When SiH3(NEt2) adsorbed on bare Ru(0001) (coverage 0.99 per nm², reacted: split into SiC4H10N (on Ru) and 3 × H (on Ru), 2 Si-H and 1 C-H bonds opened) is calculated with r2SCAN+rVV10, the shortest bond from adsorbate Si to surface Ru is 2.34 Å, the shortest bond from adsorbate C to surface Ru is 2.16 Å, the shortest bond from adsorbate N to surface Ru is 2.22 Å and the shortest bond from adsorbate H to surface Ru is 1.80 Å.